At the DD-RSH-CAM level, hexagonal Cs1 S2 Sc1 (space group P6$_{3}$/mmc) (under 0.5 GPa pressure) shows a computed band-gap energy of 3.27 eV.

At the SCAN+rVV10 level, Cu2CrSe4 (space group I-42m) (-1% uniaxial strain along [001]) shows a computed band-gap energy of 0.25 eV.

According to HSE06+D3, cinnabar-type HgO ((10$\bar{1}$0)-plane biaxial strain: -0.75%) has a computed band-gap energy of 2.63 eV. Measurements on unstrained HgO (Pnma) find a band gap of 2.19 eV (photoconductivity).

At the TASK level, Ge3Sn3Si2 (space group Cm) (+1.5% biaxial strain in the (001) plane) shows a computed band-gap energy of 0.53 eV.

According to HSE06@PBE, KAsSn2O6 (space group Amm2) (at 6 GPa) has a computed band-gap energy of 3.58 eV.

According to HSE06, rhombohedral Mo1 Nb2 V3 (space group R$\bar{3}$m) (-3% biaxial strain in (0001), no Poisson relaxation) has a computed band-gap energy of 0.00 eV.

At the DD-r2SCANH level, trigonal I1 O6 Sr1 Tl1 (space group P312) ([1$\bar{1}$00] axis strained uniaxially by -3%) shows a computed band-gap energy of 4.64 eV.

At the HSE06 level, monoclinic Ba2 Mg2 Sb3 (space group C2/m) shows a computed band-gap energy of 0.75 eV.

According to PBEsol+DMFT, rhombohedral Fe3 Mn1 Pb4 (space group R3) has a computed band-gap energy of 0.00 eV.

At the PBEsol level, orthorhombic Li2 O7 Si3 (space group Pbcm) ([100] axis strained uniaxially by +1.6%) shows a computed band-gap energy of 5.24 eV.

At the HSE06 level, orthorhombic Ni1 Pt1 Ta2 (space group Pmm2) (under 2 GPa pressure) shows a computed band-gap energy of 0.00 eV.

According to MGGAC, monoclinic H2 O3 V1 (space group C2/c) (↑↓↑↓ spin stacking of (001) planes) has a computed band-gap energy of 1.40 eV.

At the HSE06 level, monoclinic Al2 Co1 Pt1 (space group P2$_{1}$) ([100] axis strained uniaxially by +1.5%) shows a computed band-gap energy of 0.00 eV.

According to rVV10, monoclinic C$_{18}$H$_{8}$N$_{4}$Te$_{2}$ (space group C2/m) (under 1 GPa pressure) has a computed band-gap energy of 0.00 eV.

At the HSE06 level, Cu2BiScSe4 (space group Amm2) shows a computed band-gap energy of 1.01 eV.

At the DD-r2SCANH level, Ca3In2O6 (space group I4/mmm) shows a computed band-gap energy of 3.48 eV.

At the r2SCAN level, ZnSiO$_{3}$ ilmenite (+2% biaxial strain in (10$\bar{1}$0), no Poisson relaxation) shows a computed band-gap energy of 4.21 eV.

According to r2SCAN, PbRu2S6 (space group P-31m) has a computed band-gap energy of 0.00 eV.

According to PBEsol, BaFeMnP2 (space group I-4m2) has a computed band-gap energy of 0.00 eV.

According to rMS-RPBEl, trigonal Ag1 In2 Ni1 Pd2 (space group P3m1) has a computed band-gap energy of 0.00 eV.

According to HSE06, V2Co3 (space group Cmcm) has a computed band-gap energy of 0.00 eV.

At the MVS level, rhombohedral Al4 Rh2 Ru1 (space group R3m) shows a computed band-gap energy of 0.00 eV.

According to r2SCAN-L, triclinic Ga3 Nb2 (space group P$\bar{1}$) has a computed band-gap energy of 0.00 eV.

According to B1WC, tetragonal O5 Sr4 Zn1 (space group I4/m) has a computed band-gap energy of 4.03 eV.